pristine Mo(110), reaction [C4H9S]* + AlCl3 → Cl* + [C4H9S]AlCl2 at a full inhibitor layer of butanethiol (bound by BuSH → C4H9S* + ½ H2; 5.9 per nm²), A = 1.54 nm², P = 10 Pa | transition-state theory on optB88-vdW//r2SCAN+rVV10 (remark: not checked against measurements; from a constrained structure, not a true saddle; the products lie above the transition state; the top may be a constrained point on the way into the layer; with estimated vibrations) | Arrhenius activation energy Ea with the adsorbed state as initial state, T = 250 °C 2.31 eV | log10 of the rate constant from the adsorbed state in s⁻¹ at 250 °C -9.6 | log10 of the reaction probability per impingement at T = 250 °C -21.5